DFT results

r2SCAN+U run on GeVO4 (space group Cmmm) finished: lowest zone-centre optical mode frequency = 163 1/cm
r²SCAN run on Fe3CoAl4 (space group I4/mmm, #139) finished: lowest zone-centre optical mode frequency = 122 1/cm, maximum phonon frequency ω_max at the Gamma point (no NAC) = 413 1/cm
r²SCAN run on Co4Rh5Pt (space group Amm2, #38) finished: lowest zone-centre optical mode frequency = 101 1/cm, maximum phonon frequency ω_max at the Gamma point (no NAC) = 246 1/cm
r²SCAN run on Ti4Mn6AlGe (space group P-3m1) finished: lowest zone-centre optical mode frequency = 125 1/cm, maximum phonon frequency ω_max at the Gamma point (no NAC) = 444 1/cm